Simulation summary

Ca4PdCu3 (Pmm2)
functional: DFT-r2SCAN
elastic constant C$_{11}$: 61.8 GPa
elastic constant C$_{12}$: 33.8 GPa
elastic constant C$_{13}$: 28.9 GPa
elastic constant C$_{22}$: 72.1 GPa
elastic constant C$_{23}$: 33.0 GPa
elastic constant C$_{33}$: 63.4 GPa

Pt2 Sn1 Tb1 (P6$_{3}$/mmc, No. 194)
functional: DFT-r2SCAN
elastic constant C$_{11}$: 230 GPa
elastic constant C$_{12}$: 132 GPa
elastic constant C$_{13}$: 92.6 GPa
elastic constant C$_{33}$: 196 GPa
elastic constant C$_{44}$: 53.1 GPa